formula; space group; system; theory; remark; CBM depth below vacuum [eV]; experimental value
BiSbSe3; -; sheet; DFT-PBE; -; 5.06; -
antifluorite Rb2Se; Fm-3m; (110) surface, 11.5 Å film; r2SCAN+D3(BJ)-ATM; -; 1.41; -
zinc blende indium nitride (110); -; 7.1 Å slab; DFT-PBEsol; -; 4.69; InN (P63mc): electron affinity = 5.8 eV (approximate)
AlN; F-43m; (110) surface, 4.6 Å film; DFT (LDA); -; 3.76; AlN (wurtzite, P63mc): electron affinity = 1.9 eV (298 K)
Bi4S3Te3; C2/m; sheet, 1 layer; DFT (LDA); -; 5.21; -
RbO (100); No. 71; 12.5 Å slab; LAK; -; 0.71; -
Mo2W2S5Se3; -; ultrathin sheet; LAK; doubtful; 3.72; -
Ga2NAs (11-20); No. 156; 5.4 Å slab; DFT-PBE; -; 4.55; -